Calculated properties

Calculations on Fe$_{\mathrm{i}}$ in alpha-Al$_{2}$O$_{3}$ with r2SCAN meta-GGA (remark: a lower state may be missing) yield an on-site magnetic moment of Fe in the +4 charge state, integrated over the PAW sphere of 1.75 μ_B, an on-site magnetic moment of Fe in the +3 charge state, integrated over the PAW sphere of 0.95 μ_B, an on-site magnetic moment of Fe in the +1 charge state, integrated over the PAW sphere of 2.75 μ_B, an on-site magnetic moment of Fe in the 0 charge state, integrated over the PAW sphere of 1.93 μ_B and an on-site magnetic moment of Fe in the -2 charge state, integrated over the PAW sphere of 1.92 μ_B.